DFT results

r2SCAN+rVV10 run on Si substituting for Hf paired with an O vacancy at the 180° domain wall on (010) in polar orthorhombic (Pca2₁) HfO2, Pbca-type DW (tetragonal-mode reversal, no polar-layer shift), charge state 0, complex at (0, 0, 0) and (0.25, -0.25, -0.25) of the nonpolar parent, 3-coordinate O site, 53 Å² of DW per complex finished: shortest bond of Si (at its best place at the wall) = 1.73 Å, Bader charge of Si (at its best place at the wall) = 1.92 e, shortest bond of Si (in its preferred domain) = 1.73 Å, Bader charge of Si (in its preferred domain) = 1.92 e